Computed values

MACE-MPA-0+D3(BJ) (machine-learned potential) gives a neutral missing S atom (2-fold site) in monoclinic GaNbS2Se2 in Pm (relative to the pure elements, supercell of 24 atoms) a formation energy of 1.64 eV.
PBE0 gives trigonal SeS3 in P3_121 a computed band gap of 2.68 eV.
PET-OMAD-S (machine-learned potential) predicts that Pb9Cd3SeS5Te6 in Cm has a formation energy of -0.42 eV/atom.
rev-vdW-DF2 gives a neutral N vacancy (next to 2 Nb and 4 Ti) in Ti4NbN5 in C2/m (30-atom cell) a density of states within about 0.4 eV of the Fermi level of 0.450 states/eV per atom.
r²SCAN+rVV10 gives a trigonal ordered Cd0.5Hg0.5Se0.5Te0.5(11-20) slab in P3m1 (slab thickness = 6.8 Å) (remark: doubtful: it includes the strain energy of another functional's geometry) a surface energy of 0.29 J/m2.
MACE-MPA-0 (machine-learned potential) predicts that the (11-20) surface of MgZnO2 in P3m1 (4.9 Å film) has a surface energy of 1.17 J/m2.
r²SCAN+rVV10 gives a (001) film of Fe3Ni2 (about 13 Å thick ({100} on the underlying tetragonal axes), with Co for the outermost Ni) a work function of 4.16 eV.
DFT (PBEsol) gives the (110) surface of Fe2CoPd in P4/mmm (7.6 Å film) a work function of 4.78 eV.
DFT (LDA) predicts that a nanosheet of hexagonal indium monotelluride in P6_3/mmc (1L) has an ionization energy of 5.47 eV.
AM05 predicts that orthorhombic Pt4Ni2Si3 in Amm2 has a volume of 13.1 Å³/atom.
HSE06@PBE gives an orthorhombic ordered Al0.5Ga0.5N(100) slab in Pca2_1 (slab thickness = 5.5 Å) an electron affinity of 3.15 eV.
DFT (PBEsol) predicts that a Fe substitutional on vanadium in A15 trivanadium silicide (1 of 24 replaced) has a substitution energy of -0.54 eV.
optB88-vdW gives tetragonal ordered Zn2Ge0.5Si0.5O4 in I-4 a computed widest gap near the Fermi level of 2.415 eV and a computed gap between filled and empty levels of 2.415 eV.
DFT (PBE) predicts that the (11-20) surface of SnGeSeTe in R3m (8.5 Å film) has a surface energy of 0.20 J/m2.
DFT (PBE) gives Zn2Al5 in C2/m a volume of 16.2 Å³/atom.
DFT (PBE) gives TiMoN in I-4m2 a volume of 12.1 Å³/atom.
DFT (PBEsol) predicts that a neutral Ge-on-C antisite defect in trigonal Sn3CGe2 in P3m1 (24-atom supercell) has a mean outward shift of the defect site's first shell of neighbours of 0.287 Å and a largest shift of a host atom of 0.327 Å.
DFT (PBEsol) gives rhombohedral GaScIn2O6 in R3 a computed band gap of 2.37 eV.
DFT (PBE) predicts that rhombohedral ScInAl2O6 in R3 (remark: doubtful) has a hole mass (harmonic mean over directions) of 4.935 m_e.
PBE+D3 predicts that beta-quartz GeO2 in P6222 (remark: doubtful: it includes the strain energy of another functional's geometry) has a formation energy of -1.56 eV/atom. As measured, GeO2 (phase not stated) has a formation enthalpy of -535 kJ/mol.
HSE06@PBE predicts that a Ruddlesden-Popper barium orthostannate(001) slab (slab thickness = 19.9 Å) has an electron affinity of 1.04 eV.
DFT (PBE) predicts that a neutral Co-on-Ga antisite defect (12-fold site) in tetragonal YCoGa5 in P4/mmm (28-atom supercell) has a density of states within about 0.4 eV of the Fermi level of 0.420 states/eV per atom, a spin polarisation near the Fermi level of -11.28 %, a net spin moment of the cell of 1.135 μB and a largest spin moment on one atom of 1.193 μB.
DFT (PBE) gives Co2NiSi6 in Immm (remark: doubtful: it includes the strain energy of another functional's geometry) a formation energy of -0.43 eV/atom.
WC gives a Pd substitutional on Sn (site 2 of 3) in orthorhombic HfSn3O8 in Pmmm (1 of 6 replaced) a computed widest gap near the Fermi level of 0.791 eV and a computed gap between filled and empty levels of 0.791 eV.
SevenNet-0+D3(BJ) (machine-learned potential) predicts that a nanosheet of monoclinic BiSbS3 in P2_1/m (1L) has a cleavage energy of 0.37 J/m2.
DFT (LDA) predicts that a B2 W0.5Mo0.5(110) slab (slab thickness = 4.4 Å) has a work function of 5.05 eV.
PET-MAD-S 1.6 (machine-learned potential) gives tetragonal BaHfZn2 in P4/mmm a lowest optical phonon at the zone centre (negative if imaginary) of 64.89 cm⁻¹.
PBE+D3 predicts that a neutral missing Ga atom in tetragonal Ga2NAs in P-4m2 (relative to the pure elements, supercell of 32 atoms) (remark: doubtful: it includes the strain energy of another functional's geometry) has a formation energy of 1.22 eV.
PW91 gives a fcc palladium(111) slab (slab thickness = 6.8 Å) a density of states within about 0.2 eV of the Fermi level of 2.527 states/eV per atom.
DFT (PBE) gives orthorhombic Cs2CdClF3 in Immm a density of 4.278 g/cm³, a mean distance to the nearest neighbour of 2.508 Å, a lattice constant a of 4.639 Å, a lattice constant b of 5.192 Å, a lattice constant c of 15.17 Å and a mean distance from Cl to its nearest neighbour of 2.596 Å.
PBE+D3(BJ) predicts that a nanosheet of monoclinic TaSnSe4 in P2/m (2 monolayers) has a cleavage energy of 0.46 J/m2.
DFT (LDA) predicts that a t-lanthanum niobate(001) slab (slab thickness = 11.7 Å) has an ionization energy of 7.22 eV.